First-principles data

Q: What does r2SCAN give for a SrCu₉Sn₄(001) slab in I4/mcm?
A: The WF is 3.41 eV.

Q: What does r2SCAN give for DyNi₂P₂ in I4/mmm?
A: The heat of formation is -1.09 eV per atom.

Task: estimate the r2SCAN result for Ru₂TaIn in P4/mmm.
Answer: elastic shear modulus 103 GPa and Young's modulus 267 GPa

Task: estimate the r2SCAN result for the (103) surface of PuNi2Si2 in I4/mmm.
Answer: r2SCAN Ead(H₂O) -0.75 eV, r2SCAN Ead(NH₃) -0.91 eV and adsorption energy of H₂O relative to that of NH₃ at the r²SCAN level 0.159 eV